Q: What does PBEsol give for a S atom occupying a C lattice site in Hf3CP (space group Cmcm, orthorhombic) (1 of 6 replaced)?
A: The energy of substitution is -0.44 eV.

Q: What does PET-MAD-S 1.6 (machine-learned potential) give for ordered Sn0.75Si1.25GeC (space group Cm, monoclinic)?
A: The bulk modulus B is 106 GPa.

Task: estimate the r2SCAN result for Zr2GaSb3 (space group P-4m2, tetragonal).
Answer: electronic density of states near the Fermi level (within about 0.4 eV) 0.343 states/eV per atom

Task: estimate the PBEsol result for Cu7GaAl4 (space group P-1, triclinic) (remark: without LO-TO splitting).
Answer: top zone-centre optical mode 357 cm^-1

Q: What does optB86b-vdW give for the (010) surface of MgHg2S3 (space group Imm2, orthorhombic) (18.4 Å slab) (remark: doubtful: it includes the strain energy of another functional's geometry)?
A: The surface energy per unit area is 0.38 J m⁻².

Task: estimate the r2SCAN-L result for a Hg atom occupying a Cd lattice site in ordered RbMg0.5Cd0.5F3 (space group Fm-3m, cubic) (1 of 4 replaced) (remark: doubtful: it includes the strain energy of another functional's geometry).
Answer: energy of substitution 2.71 eV

Q: What does HSE06 give for P substituting for Se in a sheet of Sn3S4Se2 (25% P) (remark: doubtful: the k-mesh, or the interpolation on it, may be too coarse)?
A: The computed widest gap in the density of states around EF is 1.063 eV, the net spin magnetisation per cell is 0.000 μB and the maximum spin magnetic moment on a single atom is 0.000 μB.

Task: estimate the PBEsol result for the (001) surface of HfNbSn (space group I4/mmm, tetragonal) (7.6 Å slab).
Answer: surface energy per unit area 1.23 J m⁻²

Q: What does LDA give for the (101) surface of delta′-Ti2N (space group I41/amd) (7.4 Å film)?
A: The electronic density of states near the Fermi level (within about 0.2 eV) is 0.920 states/eV per atom.

Task: estimate the HISS result for the (10-10) surface of HfZr2Co3 (space group P-3m1, trigonal) (7.7 Å slab) (remark: doubtful).
Answer: total magnetic moment per atom 0.41 μ_B/atom

Task: estimate the r2SCAN result for a vanadium atom occupying a Sb lattice site (3-fold site) in stibnite Sb2S3 (1 of 16 replaced).
Answer: net spin magnetisation per cell 2 μB and maximum spin magnetic moment on a single atom 1.866 μB

Q: What does r2SCAN+rVV10 give for In substituting for Mn in Y2MnSe4 (space group I41/amd) (1 in 4) (remark: doubtful: the moment doesn't fit the electron count, so bands are partly filled on this k-mesh)?
A: The net spin magnetisation per cell is 14.89 μB and the maximum spin magnetic moment on a single atom is 4.487 μB.

Task: estimate the r2SCAN+rVV10 result for As substituting for Te (site 1 of 2) in NbW3Se6Te2 (space group P3m1) (1 in 6).
Answer: electronic density of states near the Fermi level (within about 0.4 eV) 0.387 states/eV per atom

Q: What does PBEsol give for the (100) surface of La2Cu2O5 (space group C2/m, monoclinic) (12.2 Å slab) (remark: doubtful)?
A: The work function is 4.49 eV.

Q: What does HSE06 give for the (100) surface of Sr2RuCuO6 (space group I4/m, tetragonal) (5.2 Å slab)?
A: The total magnetic moment per atom is 0.10 μ_B/atom.

Task: estimate the r2SCAN result for a neutral Pd vacancy (8-fold site) in MgY2Pd3Al4 (space group P-4m2) (40-atom cell).
Answer: average outward displacement of the defect's nearest neighbors 0.093 Å and greatest distance moved by any host atom 0.308 Å